| Formula | Symmetry | System | Theory | Largest atomic spin magnetic moment [Bohr magnetons] |
|---|---|---|---|---|
| tetragonal Hf3VO8 | P-4m2, tetragonal | under 6 GPa | PBEsol | 1.051 |